When splitting of chemisorbed Al(CH3)ClF into adsorbed Al(CH3)Cl and a fluorine adatom on Al-terminated Al3Ti(110) is calculated with rev-vdW-DF2, the Al-F separation at the saddle point for the dissociating bond is 2.75 Å, the modulus of the imaginary harmonic frequency of the transition structure on a rigid slab is 96 1/cm, the net charge on the adsorbate at the saddle point (Bader partitioning) is -1.45 e and the zero-point energy correction to the forward activation energy is -0.02 eV.